compound  space group  case  method  remark  result
SnZnPSb  Cc  -  r2SCAN+SOC  -  hole mass (harmonic mean over directions) 0.093 m_e
Be<sub>3</sub>MgC<sub>4</sub>N<sub>8</sub>  I222  -  PBEsol  doubtful  hole mass (harmonic mean over directions) 0.952 m_e
Ca<sub>2</sub>OCl<sub>2</sub>  P-3m1  -  HISS  -  hole mass (harmonic mean over directions) 1.323 m_e
WSSe  Pmma  2D slab, 2 layers  r2SCAN+D3(BJ)  -  hole mass (harmonic mean over directions) 1.084 m_e
GaAgCa<sub>2</sub>Se<sub>4</sub>  I-42m  -  LDA  -  hole mass (harmonic mean over directions) 2.037 m_e
ordered Rb<sub>0.5</sub>K<sub>2.5</sub>P  P3m1  -  r²SCAN  doubtful  hole mass (harmonic mean over directions) 1.787 m_e
ordered Sc<sub>0.5</sub>Ga<sub>0.25</sub>Al<sub>0.25</sub>N  C2/m  -  PBEsol  -  hole mass (harmonic mean over directions) 0.597 m_e; shear modulus (Hill average) 133.6 GPa; Young's modulus (Hill average) 334.8 GPa; Poisson's ratio (Hill average) 0.253; longitudinal speed of sound in a polycrystal 8.959 km/s
RbSnTe2S  P-1  -  HISS  doubtful  hole mass (harmonic mean over directions) 0.469 m_e
PbLi<sub>2</sub>GeS<sub>3</sub>Se  Cm  -  EV93  doubtful  hole mass (harmonic mean over directions) 0.567 m_e
Cd<sub>2</sub>PbSn<sub>2</sub>S<sub>5</sub>  C2/m  -  MS-PBEl  -  hole mass (harmonic mean over directions) 0.277 m_e
In<sub>3</sub>P<sub>2</sub>As  Cc  -  PBEsol  doubtful: the gap is so narrow that the bands may be inverted  hole mass (harmonic mean over directions) 0.053 m_e
In6Te2SeS12  I4/m  -  r²SCAN  -  hole mass (harmonic mean over directions) 1.772 m_e; energy of mixing from In2TeS4 and In2SeS4 in the I4/m structure 2.975 meV/atom
ordered In<sub>0.4</sub>Al<sub>0.6</sub>P<sub>0.2</sub>As<sub>0.8</sub>  Cm  -  r2SCAN+SOC  -  hole mass (harmonic mean over directions) 0.224 m_e
ordered FeSi<sub>3.5</sub>Ge<sub>0.5</sub>As<sub>1.5</sub>P<sub>2.5</sub>  P1  -  r²SCAN  -  hole mass (harmonic mean over directions) 2.118 m_e; median energy of the optical transitions 3.959 eV; energy of mixing from Fe2Si8As3P5 and Fe2Ge8As3P5 in the P1 structure 8.601 meV/atom
CaMgSe2  Amm2  -  MS1  -  hole mass (harmonic mean over directions) 0.477 m_e
ordered Zn<sub>0.25</sub>Cd<sub>0.25</sub>Hg<sub>0.5</sub>S<sub>0.75</sub>Se<sub>0.25</sub>  Pm  -  r²SCAN  doubtful  hole mass (harmonic mean over directions) 0.184 m_e
In<sub>2</sub>TlRbI<sub>3</sub>Cl  Pm  -  HSE06  doubtful  hole mass (harmonic mean over directions) 0.465 m_e
GaIn<sub>2</sub>Hg<sub>3</sub>Te<sub>3</sub>I<sub>3</sub>  P31m  -  r2SCAN+D3(BJ)  -  hole mass (harmonic mean over directions) 0.343 m_e; shear modulus (Hill average) 10.61 GPa; Young's modulus (Hill average) 27.04 GPa; energy of mixing from HgGaTeI and HgInTeI in the P3m1 structure 0.450 meV/atom; Poisson's ratio (Hill average) 0.274
ZnAgCuSiS<sub>4</sub>  Pc  -  PBEsol  -  hole mass (harmonic mean over directions) 0.641 m_e; energy of mixing from Cu2ZnSiS4 and Ag2ZnSiS4 in the Pmn21 structure 6.286 meV/atom
Cu<sub>2</sub>MgSiSe<sub>3</sub>Te  Cm  -  optPBE-vdW  -  hole mass (harmonic mean over directions) 0.345 m_e
SnCa<sub>2</sub>Se<sub>4</sub>  Pbam  -  r2SCAN+SOC  doubtful  hole mass (harmonic mean over directions) 0.944 m_e
CuScSrTe<sub>3</sub>  Cmcm  -  r²SCAN  -  hole mass (harmonic mean over directions) 0.308 m_e
ordered Cs<sub>0.5</sub>Rb<sub>0.5</sub>KPtTe<sub>2</sub>  C2  -  mBJ  doubtful  hole mass (harmonic mean over directions) 1.455 m_e
BiKSTe  R3m  -  r²SCAN  doubtful  hole mass (harmonic mean over directions) 2.178 m_e
ordered In<sub>0.25</sub>Al<sub>0.625</sub>Ga<sub>0.125</sub>Te<sub>0.375</sub>Se<sub>0.125</sub>S<sub>0.5</sub>  Cm  -  r2SCAN+D3(BJ)  -  hole mass (harmonic mean over directions) 0.371 m_e; energy of mixing from In2Al5GaTe4S4 and In2Al5GaSe4S4 in the Cm structure 4.744 meV/atom
PbCa<sub>7</sub>O<sub>4</sub>Po<sub>4</sub>  I-42m  -  PBEsol  -  hole mass (harmonic mean over directions) 0.409 m_e; energy of mixing from Pb2OPo and Ca2OPo in the P4/nmm structure 28.87 meV/atom
Sr<sub>3</sub>GeO  Imma  -  OFR2  -  hole mass (harmonic mean over directions) 0.128 m_e
GaS<sub>2</sub>  P-1  -  vdW-DF-cx  doubtful  hole mass (harmonic mean over directions) 2.676 m_e
ordered BaSi<sub>0.75</sub>Ge<sub>0.25</sub>N<sub>2</sub>  P-4  -  TASK  -  hole mass (harmonic mean over directions) 0.857 m_e; median energy of the optical transitions 8.739 eV
ordered Mg<sub>0.25</sub>Zn<sub>0.75</sub>S<sub>0.25</sub>Te<sub>0.75</sub>  Pm  -  r²SCAN  -  hole mass (harmonic mean over directions) 0.295 m_e
Hf4Se5S3  Pm  -  rVV10  -  hole mass (harmonic mean over directions) 0.288 m_e; shear modulus (Hill average) 19.09 GPa; Young's modulus (Hill average) 48.71 GPa; energy of mixing from HfS2 and HfSe2 in the R-3m structure 3.084 meV/atom; Poisson's ratio (Hill average) 0.276
Hf<sub>4</sub>Te<sub>3</sub>SH<sub>4</sub>Br<sub>4</sub>  R3m  -  r2SCAN+D3(BJ)  -  hole mass (harmonic mean over directions) 0.648 m_e; energy of mixing from HfSHBr and HfTeHBr in the R3m structure 2.512 meV/atom